r2SCAN+rVV10 predicts that AgMg<sub>2</sub>AlS<sub>4</sub> in Pmn2<sub>1</sub>, orthorhombic has a magnetic moment per atom of 0.00 μ_B/atom.
r2SCAN+rVV10 predicts that a (010) slab of ZnC<sub>4</sub>N<sub>2</sub>H<sub>14</sub>Br<sub>4</sub> in P2<sub>1</sub>/c, monoclinic (remark: the crystal distorts in a learned potential) has an electron affinity χ from a semilocal functional of 3.26 eV and an ionization potential (semilocal DFT) of 6.69 eV.